Calculated properties

amorphous SiO2, Zr on Si's site, mean over sites / HSE (remark: this method missed its lab check; a learned potential made the glass; HSE06 spreads holes too much in silica; only 1 of 6 sites gave a value) / Et − EV, vertical transition 0 → -1: 8.28 eV / vertical (Franck–Condon) 0 → -1 transition level below the CBM: -0.83 eV
amorphous SiN1.333, Br atom occupying a N site (Br_N), avg. over sites / HSE (remark: this method missed its lab check in oxides; a learned potential made the glass; only 1 of 6 sites gave a value) / Et − EV, vertical transition +1 → +2: 0.45 eV / vertical (Franck–Condon) +1 → +2 transition level below the CBM: 3.47 eV / Et − EV, vertical transition +1 → 0: 3.00 eV / vertical (Franck–Condon) +1 → 0 transition level below the CBM: 0.92 eV / Et − EV, vertical transition 0 → +1: 1.08 eV / vertical (Franck–Condon) 0 → +1 transition level below the CBM: 3.40 eV